[rVV10] NbW4S5Se5 in Cm, two-dimensional crystal, 1 layer (remark: doubtful: the average over energy may be far from the value at the Fermi level itself, and can even change the other way): N(E) within ~0.2 eV of E_F = 0.321 states/eV per atom
[HSE12s] YCoGa in P-62m: N(E) within ~0.2 eV of E_F = 0.584 states/eV per atom
[r2SCAN] stannite Cu2HgSnSe4 in I-42m, Fe substituting for Sn, 1 in 4: ΔE_sub = 0.4 eV
[LDA] (1 1 0)-oriented Hf3TaRh2 surface in P4/mmm, 9.2 Å film: work function = 4.3 eV
[r2SCAN] (1 1 0)-oriented Ti3Co2 surface in P4/mmm, 4.2 Å film (remark: doubtful: two programs disagree under PBEsol): magnetization M = 0.1 Bohr magnetons per atom
[PBEsol] B3PAsSb in Cm: B_0 = 135 GPa
[PBEsol0] Mg2PbSnSe4 in Pmm2, point defect V_Se (q = 0) (site 2 of 4), 32-atom cell: calculated maximum bandgap in the neighbourhood of the Fermi energy = 1.204 eV, calculated E_LUMO − E_HOMO = 1.204 eV
[r2SCAN] Pd7GaAs2Te2 in I4/mmm, point defect I_Te, 1 in 4: N(E) within ~0.4 eV of E_F = 0.348 states/eV per atom